DFT results

crystal; space group; system; theory; remark; result
AlGaInS6Sc; Cm, No. 8; -; PBE; doubtful; hole mass (harmonic mean over directions) 1.157 m_e
AlC2LuMg; P-4m2, No. 115; keeping the LuCdAlC2 lattice; PBE; -; hole mass (harmonic mean over directions) 0.755 m_e
ordered SnS1.5Se0.5; P3m1, No. 156; -; r2SCAN+D3(BJ); -; hole mass (harmonic mean over directions) 0.573 m_e
corundum-type Cr2O3; -; (10-10) in-plane biaxial strain of -2%; r2SCAN; doubtful; hole mass (harmonic mean over directions) 2.917 m_e
Sc2InAlN4; Cm; at 10 GPa; AM05; -; hole mass (harmonic mean over directions) 0.505 m_e
BaO3Zr; I4/mcm, No. 140; -; PBE; doubtful; hole mass (harmonic mean over directions) 1.249 m_e
ordered CdS0.5Se0.5; Cm, No. 8; -; PBE; -; hole mass (harmonic mean over directions) 0.277 m_e
CrMoO6; -; free-standing 2D crystal, in-plane strain: -1%, biaxial; LDA+U; -; "hole mass (harmonic mean over directions) 1.004 m_e; energy relative to the unstrained cell 1.949 meV/atom; mean in-plane stress, positive in tension -1.475 N/m"
AlB2In3N6; Cm, No. 8; -; LAK; -; hole mass (harmonic mean over directions) 0.417 m_e
Pb2SnO3; P21/m; -3.6% uniaxial strain along [100]; rev-vdW-DF2; -; "hole mass (harmonic mean over directions) 1.446 m_e; energy relative to the unstrained cell 2.230 meV/atom; uniaxial stress, positive in tension -0.794 GPa"
AgF6FeK2; Fm-3m, No. 225; -; PBE+U; "not the ground state; doubtful"; hole mass (harmonic mean over directions) 1.701 m_e
HfO8Si2Zr; I-4m2, No. 119; uniaxial [100] strain of +2.4%; PBE; -; "hole mass (harmonic mean over directions) 2.286 m_e; energy relative to the unstrained cell 6.027 meV/atom; uniaxial stress, positive in tension 7.370 GPa"